r²SCAN+rVV10 run on adsorbate-free Rh (111) facet, surface Rh atom (bonded to 9 Rh, and to Cl of the adsorbate; level with the adsorbate-free surface's top heavy atom; one of 4 alike) beside intact adsorbed WOCl4, areal coverage of 1.01 per square nanometer (remark: partly dissociated, with a bond stretched by over 18%; at best metastable, as a reacted form is lower) finished: shortest bond length Rh-Rh = 2.62 Å, longest bond length Rh-Rh = 2.75 Å, bond length Rh-Cl (to the adsorbate) = 2.49 Å
HSE06//r²SCAN+rVV10 run on restructured a-HfO2 with F after adsorption of 6.7 HF molecules per nm², removal of one surface atom as H2O(g), 1.20 nm² surface cell (remark: not checked against measurements; a rebuilt layer, which a real surface needn't reach; an upper bound; one patch of a glass that a learned potential made) finished: removal energy (at the easiest site found, with any ligands taken from the surface) = 0.96 eV
PBE0-D3(BJ)//ωB97X-D3(BJ) run on the reactant complex of the gas-phase ligand exchange RhF6 + Zn(C2H5)2 → Rh(C2H5)F5 + Zn(C2H5)F, quartet (remark: not checked against measurements) finished: enthalpy at 298 K relative to the separated reactants = -357.3 kJ/mol
r2SCAN meta-GGA run on amorphous In-Ga oxide (In:Ga = 1:2), Ga atom (bonded to 6 O; 3.80 Å from the defect) at interstitial H (charge -1; as a hydroxyl; nearest metals Ga at 2.3 Å, Ga at 2.5 Å, Ga at 2.5 Å, Ga at 2.6 Å and In at 3.0 Å) (remark: such values missed their lab check; a learned potential made the glass; metals trap two of the electrons, and in HSE06 such forms are almost never as stable as charge +1; includes a lasting rearrangement of the glass) finished: quadrupole coupling C_Q of ⁷¹Ga = -11.0 MHz, field-gradient asymmetry η = 0.45
PBEsol on HSE06 geometries run on amorphous SiO2 with an amorphous HfO2 overlayer, interstitial O (charge -2; 1.1 Å into the amorphous HfO2 from the interface; nearest its centre are O at 0.0 Å, Si at 1.6 Å and Hf at 2.0 Å) in a stack (remark: atoms' shifts narrowly missed their lab check; one small model of the interface) finished: initial-state Si 2p binding-energy shift caused by the defect (one atom 3.7 Å from the defect's centre) = -0.67 eV, initial-state Hf 4f binding-energy shift caused by the defect (one atom 3.7 Å from the defect's centre) = -0.60 eV, initial-state O 1s binding-energy shift caused by the defect (one atom 3.8 Å from the defect's centre, the lower in value of 2 sorts there) = -0.57 eV, initial-state O 1s binding-energy shift caused by the defect (one atom 3.8 Å from the defect's centre, the higher in value of 2 sorts there) = -0.47 eV
HSE06 hybrid DFT run on Si2CN4 (space group Aea2), Ag on C's site finished: zero phonon line (electron capture at charge -1) = 2.98 eV, relaxation energy (electron capture at charge -1) = 1.07 eV, mean phonon energy (electron capture at charge -1) = 82 meV, classical barrier to nonradiative capture (electron capture at charge -1) = 0.85 eV, emission peak if radiative (electron capture at charge -1) = 1.91 eV, emission width at 300 K (electron capture at charge -1) = 0.73 eV
PBE0-D3(BJ)//ωB97X-D3(BJ) run on gas-phase dissociation PdMe2(PMe3) → PdMe2 + PMe3 (remark: not checked against measurements) finished: bond dissociation energy at 0 K = 1.37 eV
BEEF-vdW + harmonic transition-state theory on rescaled rev-vdW-DF2 geometries and vibrations run on inward diffusive transport of Cl at the mixed Al–Ru termination of RuAl(110), 1.3 Cl atoms/nm², from the most stable surface site to the most stable site 2.15–4.3 Å below the surface (remark: not checked against measurements; the saddle leads to a state with a displaced host atom) finished: log10 of the rate constant in s⁻¹ (200 °C) = -61.3, log10 of the rate constant in s⁻¹ (300 °C) = -48.5, log10 of the rate constant in s⁻¹ (400 °C) = -39.5
HSE06 hybrid DFT run on rutile titania, Ru-on-Ti substitution, charge +3, spin 1/2, about Cs symmetry, nucleus: Ti with 6 O at 1.88 to 2.14 Å, 3.68 Å from the atom with the most spin, mean of 4 alike (remark: not checked against measurements; the sign means little, as η is near 1) finished: quadrupole coupling eQVzz/h of ⁴⁷Ti = 25.5 MHz, field-gradient asymmetry η = 0.97
PBE0-D3(BJ) on r²SCAN+rVV10 geometries run on amorphous Y2Si2O7, reaction Si-O + HF → Si-F + H-O of one molecule with one Si-O bond, at one 1.57 Å bond picked for a low transition state, with the attacked Si bonded to 4 O, and the leaving O to 1 Si and 2 Y at angles of 125° and 140° to the bond (remark: a learned potential made the glass; the highest of 2 saddles; the attacked bond doesn't fully break) finished: calculated gap of the cell at Γ (at the transition state) = 6.67 eV
r2SCAN meta-GGA run on a-In–Ga–Zn–O with cation ratio In:Ga:Zn = 5:1:6, O atom (bonded to 3 In and 1 Zn; 3.41 Å from the defect) at interstitial H (charge -1; as H on metal; nearest metals In at 1.8 Å, In at 1.9 Å, In at 2.8 Å, Ga at 3.1 Å and In at 3.5 Å) (remark: not checked against measurements; a learned potential made the glass; usually not the lowest form at this charge; includes a lasting rearrangement of the glass; without the cell's charged background, about 0.2 eV higher per unit of positive charge; with the core hole its sign may differ) finished: initial-state O 1s binding-energy shift (relative to its element's mean in the defect-free film) = -0.41 eV, initial-state O 1s binding-energy shift (relative to the same atom without the defect) = -0.15 eV
r²SCAN+rVV10 run on O3 adsorbed on bare NiO(100), coverage 0.73 per nm², intact (remark: the gap nearly closes, so it's sensitive to the cell and method; no Hubbard U) finished: shortest bond from adsorbate O to surface Ni = 1.94 Å, largest change in O-O bond length on adsorption = 0.104 Å
optB88-vdW//rev-vdW-DF2 run on reaction HCl* → Cl* + H* on Si-terminated Mo3Si(110) precovered with 11.8 N per nm², surface cell area 1.35 nm² (remark: not checked against measurements; the surface itself rearranges; the layer rearranges into a lower form than its reference; an adsorbed state may be short-lived; the layer rearranges into a higher form than its reference, and a lower one may exist; the layer has a lower arrangement that the search missed; may include a further rebuilding of the surface) finished: reaction energy (each species adsorbed separately) = -3.16 eV
r2SCAN meta-GGA run on gallium(III) arsenide (space group No. 216), Au on Ga's site at the Ga core of the Frank partial of vacancy type, Burgers vector b = 1/3⟨111⟩, dislocation line ∥ ⟨110⟩, stacking fault plane (111), most stable core found, defect spacing along the line 16.0 Å (remark: not checked against measurements) finished: transition level above the bulk valence band (0/-2, at the core) = 0.76 eV, transition level above the bulk valence band (+1/0, in the bulk) = 0.02 eV, transition level above the bulk valence band (0/-1, in the bulk) = 0.27 eV, transition level above the bulk valence band (-1/-2, in the bulk) = 0.57 eV
r2SCAN meta-GGA run on amorphous In-Ga-Zn oxide (In:Ga:Zn = 1:2:1), O atom (neighbours Ga at 1.84 Å (which has 4 O), Ga at 1.88 Å (5 O), In at 2.18 Å (5 O)), defect-free, quenched sample 5 (remark: not checked against measurements; a learned potential made the glass) finished: initial-state O 1s binding-energy shift (relative to its element's mean in the defect-free film) = 0.08 eV
r2SCAN meta-GGA run on Al3Hf (space group No. 139), free-standing 0.77 nm diameter [001] nanowire, D022, Al18Hf6 per repeat unit (24 atoms), T = 300 K, conduction along the nanowire axis (remark: not checked against measurements; partly reconstructed from the ideal cut; magnetic here, unlike the bulk, perhaps spuriously; functionals differ widely on its moments; its moments gain little, and may vanish with more k-points) finished: ballistic conductance = 1.73 G₀, ballistic conductance per cross-sectional area = 0.291 ×10¹⁵ S/m², ratio to the bulk's ballistic conductance per area = 0.614, ratio to the bulk's conductivity (at the same constant relaxation time) = 0.273, share of the ballistic conductance in the majority spin channel = 58 %